Nb3Si2 [P4/mbm] by r²SCAN+rVV10 -> G 124 GPa, tensile modulus 310 GPa
CuMg2GaSe4 [I-4] by r²SCAN+rVV10 -> G 22 GPa, tensile modulus 59 GPa
ScInO3 [P63cm] by DFT-r2SCAN -> G 55 GPa, tensile modulus 148 GPa
rhombohedral Y2Fe17 [R-3m] by DFT-r2SCAN -> G 73 GPa, tensile modulus 187 GPa
Zr3Al2O [P4_132] by DFT-r2SCAN -> G 92 GPa, tensile modulus 227 GPa
Ca6MgAg2 [Immm] by DFT-r2SCAN -> G 11 GPa, tensile modulus 29 GPa
Ag2CuAsS4 [Pmn2_1] by DFT-r2SCAN -> G 19 GPa, tensile modulus 53 GPa
Pr2BiN [P4/nmm] by DFT-r2SCAN -> G 24 GPa, tensile modulus 64 GPa